Computed values

* In2MgPo4 (space group I-4): HSE12 calculated widest gap near the Fermi level 1.227 eV, calculated gap between filled and empty levels 1.227 eV
* Ag2CdSe2SiTe2 (110) (space group Fmm2), 15.1 Å thick film: HISS (remark: doubtful: it includes the strain energy of another functional's geometry) surface energy 0.35 J/m2